{"formula": "bare Mo(110)", "case": "band of the C-H stretch of CH3 bonded to Mo and Si (the highest in wavenumber of 3 such; 2 modes per cell) at the reacting site before the step F* + SiMe3* → SiMe3F (earlier: SiMe3F dissociates at its bond to F), 1.1 nm² cell", "xc": "PBEsol", "remark": "such values missed their lab check in r2SCAN+rVV10", "harmonic wavenumber (intensity-weighted mean) [cm-1]": 2966}
{"formula": "hydroxylated monoclinic HfO2(-111), with 2.3 terminal OH and 2.3 bridging OH per nm²", "case": "band of the Hf-Cl stretch of Cl bonded to Hf (2 modes per cell) at the reacting site after the step O-HfCl3* + H2O → O-HfCl2(OH)* + HCl (earlier: HfCl4 binds at O-H and loses Cl as HCl), 1.3 nm² cell", "xc": "r2SCAN+rVV10", "remark": "such values missed their lab check in r2SCAN+rVV10; the product may have lower forms; less sure, as it couples to atoms that were held", "harmonic wavenumber (intensity-weighted mean) [cm-1]": 359, "harmonic wavenumber with D in place of H [cm-1]": 353}
{"formula": "low-cristobalite SiO2(101) (single-silanol coverage: 4.9 nm⁻²)", "case": "band of the O-H stretch of weakly hydrogen-bonded OH bonded to Si (the 3rd highest in wavenumber of 3 such; one mode per cell) at the reacting site after the step Hf-O-H* + TiCl4 → Hf-O-TiCl3* + HCl (earlier: HfCl4 binds at O-H and loses Cl as HCl, then H2O replaces the grafted group's Cl with OH, releasing HCl (three times)), supercell cross-section 1.6 nm²", "xc": "PBEsol", "remark": "such values missed their lab check in r2SCAN+rVV10; the product may have lower forms", "harmonic wavenumber [cm-1]": 3365}
{"formula": "4H-SiC(0001), with one OH on each top Si atom", "case": "gain peak (mostly the O-H stretch of hydrogen-bonded OH bonded to Si; the higher in wavenumber of 2 such) in the infrared difference spectrum (after less before, reacting groups only, field normal to the surface, 20 cm-1 line width) of the step O-H* + Hf(NMe2)4 → O-Hf(NMe2)3* + HNMe2, 1.0 nm² cell", "xc": "r2SCAN+rVV10", "remark": "an idealized termination; the product may have lower forms", "harmonic wavenumber [cm-1]": 3477}
{"formula": "amorphous InGaZnO4 with 6.9 OH per nm²", "case": "band of the bend of OH bonded to Ga and In (one mode per cell) at the reacting site after the step O-HfCl3* + H2O → O-HfCl2(OH)* + HCl (earlier: HfCl4 binds at O-H and loses Cl as HCl), 1.2 nm² cell", "xc": "PBEsol", "remark": "such values missed their lab check in r2SCAN+rVV10; one small patch, and a learned potential made the glass; other bonds also changed, which the equation doesn't show; the product may have lower forms", "harmonic wavenumber [cm-1]": 939}
{"formula": "H/Si(111) (H-capped everywhere but the reacting site)", "case": "band of the antisymmetric deformation of SiH3 bonded to Si (4 modes per cell) at the reacting site after the step Si2H6(g) → SiH3* + SiH3* (at two neighbouring top atoms (bare Si and bare Si)), supercell cross-section 1.2 nm²", "xc": "r2SCAN+rVV10", "remark": "the product may have lower forms", "harmonic wavenumber (intensity-weighted mean) [cm-1]": 933, "harmonic wavenumber with D in place of H [cm-1]": 669}
{"formula": "β-phase Si3N4 (0001) surface with areal densities of 6.0 NH2/nm² and 6.0 NH/nm²", "case": "band of the umbrella of CH3 bonded to C (6 modes per cell) at the reacting site after the step N-H* + Mo(NtBu)2(NMe2)2 → N-Mo(NtBu)2(NMe2)* + HNMe2, supercell cross-section 1.5 nm²", "xc": "r2SCAN+rVV10", "remark": "such values missed their lab check in r2SCAN+rVV10; the product may have lower forms", "harmonic wavenumber (intensity-weighted mean) [cm-1]": 1370, "harmonic wavenumber with D in place of H [cm-1]": 1040}
{"formula": "zinc blende Si0.5Ge0.5", "case": "Si vacancy next to a substitutional B impurity at the Ge site, an ordered alloy, charge 0, C3v symmetry, local vibrational mode: the 3rd highest of 3, 2-fold degenerate, in a phonon gap", "xc": "PBEsol at r2SCAN's lattice", "remark": "its lab check passed, but had no case like this; may depend on the cell's size and k-points", "harmonic wavenumber [cm-1]": 265}
{"formula": "alpha-quartz GeO2", "sg": "P3121", "case": "Hf on Ge's site next to Si on Ge's site, charge 0, C1 symmetry, local vibrational mode: the 2nd highest of 9, mainly a stretch of O-Si", "xc": "PBEsol at r2SCAN's lattice", "remark": "its lab check passed, but had no case like this; may lie within the host's longitudinal optical band", "harmonic wavenumber [cm-1]": 998}
{"formula": "H-passivated Ge(111) surface with one H bonded to each top-layer Ge", "case": "gain peak (mostly the Ge-H stretch of GeH bonded to three Ge) in the infrared difference spectrum (after less before, reacting groups only, field normal to the surface, 20 cm-1 line width) of the step Ge-H* + Hf(NMe2)4 → Ge-Hf(NMe2)3* + HNMe2, supercell cross-section 1.2 nm²", "xc": "r2SCAN+rVV10", "remark": "the product may have lower forms", "harmonic wavenumber [cm-1]": 2026}
{"formula": "zinc-blende ZnS(110) with 1 ML of H2S (one per surface Zn), one-third dissociated into SH and H", "case": "band of the S-H stretch of weakly hydrogen-bonded SH2 bonded to Zn (the lower in wavenumber of 2 such; one mode per cell) at the reacting site before the step S-H* + HfCl4 → S-HfCl3* + HCl, supercell cross-section 1.2 nm²", "xc": "rev-vdW-DF2", "harmonic wavenumber [cm-1]": 2230}
{"formula": "β-Ga2O3", "sg": "C2/m", "case": "Li on Ga's site next to N on O's site, charge +1, at a 3-fold site of O and a 4-fold site of Ga, C1 symmetry, local vibrational mode: the only one, mainly a stretch of O-N", "xc": "HSE06 at r2SCAN's lattice", "remark": "its lab check passed, but had no case like this", "harmonic wavenumber [cm-1]": 1425}
{"formula": "CuAu-I ordered In0.5Ga0.5As", "case": "Ga vacancy next to a substitutional S impurity at the As site, In and Ga in alternate (001) planes (the real alloy is mostly random), charge -2, Cs symmetry, local vibrational mode: the highest of 2, mainly a stretch of Ga-S", "xc": "RPBE at r2SCAN's lattice", "harmonic wavenumber (64-site cell, one k-point) [cm-1]": 284}
{"formula": "2H-molybdenum(IV) sulfide", "case": "H in an interstitial position next to a substitutional Se impurity at the S site, 2H polytype, at the measured lattice, charge -1, Cs symmetry, local vibrational mode: the highest of 3, mainly a stretch of S-H", "xc": "r2SCAN", "remark": "rough, as the stretch pulls hard on its neighbours", "harmonic wavenumber [cm-1]": 1777, "harmonic wavenumber (D in place of the defect's H) [cm-1]": 1271, "harmonic wavenumber (³⁴S in place of ³²S at an S 1.44 Å from the defect's H) [cm-1]": 1776}
{"formula": "Ru(0001), with a quarter layer of O in hcp hollows (2×2)", "case": "band of the Al-C stretch of CH3 bonded to Al and Ru (mixed with the Al-O stretch of O bonded to Al and three Ru; the higher in wavenumber of 2 such; one mode per cell) at the reacting site after the step AlMe3 → AlMe2* + Me*, 1.0 nm² cell", "xc": "r2SCAN+rVV10", "remark": "such values missed their lab check in r2SCAN+rVV10; the product may have lower forms", "harmonic wavenumber [cm-1]": 590}
{"formula": "magnesia", "case": "substitutional Li impurity at the Mg site next to a substitutional B impurity at the Mg site, charge 0, Cs symmetry, local vibrational mode: the 3rd highest of 4, mostly of atoms other than the defect's B and Li", "xc": "RPBE at r2SCAN's lattice", "remark": "its lab check passed, but had no case like this", "harmonic wavenumber [cm-1]": 832}
{"formula": "ordered Hf0.5Zr0.5O2", "sg": "Pc, monoclinic", "case": "substitutional Ga impurity at the Hf site next to a substitutional C impurity at the O site, polar orthorhombic phase, Hf and Zr in alternate (001) planes, charge +3, at a 3-fold site of O, C1 symmetry, local vibrational mode: the 4th highest of 4", "xc": "r2SCAN", "remark": "its lab check passed, but had no case like this; the structure may be metastable in r2SCAN; may lie within the host's longitudinal optical band", "harmonic wavenumber [cm-1]": 809, "harmonic wavenumber (¹³C in place of ¹²C at the defect's C) [cm-1]": 805}
{"formula": "gallium(III) phosphide", "case": "substitutional O impurity at the P site next to a substitutional Mg impurity at the Ga site, charge -1, Cs symmetry, local vibrational mode: the 3rd highest of 3, in a phonon gap", "xc": "r2SCAN", "remark": "its lab check passed, but had no case like this", "harmonic wavenumber [cm-1]": 282, "harmonic wavenumber (64-site cell, one k-point) [cm-1]": 281, "harmonic wavenumber (¹⁸O in place of ¹⁶O at the defect's O) [cm-1]": 281, "harmonic wavenumber (²⁶Mg in place of ²⁴Mg at the defect's Mg) [cm-1]": 279}
{"formula": "cubic yttrium(III) oxide", "case": "substitutional Si impurity at the Y site next to a substitutional N impurity at the O site, charge -2, C1 symmetry, local vibrational mode: the 2nd highest of 3, mainly a stretch of O-Si", "xc": "PBEsol at r2SCAN's lattice", "remark": "its lab check passed, but had no case like this", "harmonic wavenumber [cm-1]": 673}
{"formula": "2H-tungsten(IV) selenide", "case": "substitutional O impurity at the Se site next to a substitutional N impurity at the Se site, 2H polytype, at the measured lattice, charge -1, C3v symmetry, local vibrational mode: the 2nd highest of 5, 2-fold degenerate", "xc": "HSE06", "harmonic wavenumber [cm-1]": 562}
{"formula": "bare W(110) surface", "case": "band of the bend of CH bonded to two C and W (mixed with the C-C stretch of CH bonded to two C and W; the 4th highest in wavenumber of 7 such; 2 modes per cell) at the reacting site after the step aniline → NHPh* + H* (aniline dissociates at a bond to H), supercell cross-section 1.1 nm²", "xc": "PBEsol", "remark": "such values missed their lab check in r2SCAN+rVV10; the product may have lower forms", "harmonic wavenumber (intensity-weighted mean) [cm-1]": 932}
{"formula": "hydroxylated hexagonal La2O3(0001) surface with 10.0 OH/nm²", "case": "band of the O-H stretch of weakly hydrogen-bonded OH bonded to three La (the lower in wavenumber of 2 such; one mode per cell) at the reacting site before the step O-H* + HfCl4 → O-HfCl3* + HCl, supercell cross-section 1.2 nm²", "xc": "PBEsol", "remark": "such values missed their lab check in r2SCAN+rVV10; one of several forms of this termination", "harmonic wavenumber [cm-1]": 3501}
{"formula": "bare Ir(111) surface", "case": "loss peak (mostly the umbrella of CH3 bonded to Si) in the infrared difference spectrum (after less before, reacting groups only, field normal to the surface, 20 cm-1 line width) of the step Cl* + SiMe3* → SiMe3Cl (earlier: SiMe3Cl dissociates at its bond to Cl), supercell cross-section 1.0 nm²", "xc": "r2SCAN+rVV10", "remark": "such values missed their lab check in r2SCAN+rVV10; the product may have lower forms", "harmonic wavenumber [cm-1]": 1255}
{"formula": "bare α-Al2O3(0001)", "case": "band of the Hf-O stretch of O bonded to Al and Hf (mixed with the antisymmetric Al-O stretch of O bonded to three Al and Hf; Al-O stretch of O bonded to three Al and Hf; one mode per cell) at the reacting site after the step HfCl3* → HfCl2* + Cl* (earlier: HfCl4 dissociates at its bond to Cl), 1.4 nm² cell", "xc": "rev-vdW-DF2", "remark": "such values missed their lab check in r2SCAN+rVV10; other bonds also changed, which the equation doesn't show; the product may have lower forms; less sure, as it couples to atoms that were held", "harmonic wavenumber [cm-1]": 656}